amorphous TiO2, reaction Ti-O + H2S → Ti-SH + H-O of one molecule with one Ti-O bond, at one 1.88 Å bond picked for a low transition state, with the attacked Ti bonded to 6 O, and the leaving O to 3 Ti at angles of 94° and 131° to the bond, with the molecule beside it, before it reacts; r²SCAN+rVV10 (remark: a learned potential made the glass; other bonds change too); distance between the attacked Ti and the leaving O 1.92 angstrom; internuclear distance r between the attacked titanium and the sulfur of the attacking molecule 2.60 angstrom; distance d(S–H) between the molecule's S and the H being transferred 1.35 angstrom; distance of the transferred hydrogen atom from the leaving oxygen atom 2.47 angstrom
SrTiO<sub>3</sub> glass, reaction Ti-O + NH3 → Ti-NH2 + H-O of one molecule with one Ti-O bond, at one 1.77 Å bond picked for a low transition state, with the attacked Ti bonded to 5 O, and the leaving O to 1 Ti and 3 Sr at angles of 91°, 100° and 147° to the bond, in the product; r²SCAN+rVV10 (remark: a learned potential made the glass; other bonds change too; the attacked bond doesn't fully break); distance between the attacked Ti and the leaving O 2.19 angstrom; internuclear distance r between the attacked titanium and the nitrogen of the attacking molecule 2.28 angstrom; distance d(N–H) between the molecule's N and the H being transferred 1.94 angstrom; distance of the transferred hydrogen atom from the leaving oxygen atom 0.97 angstrom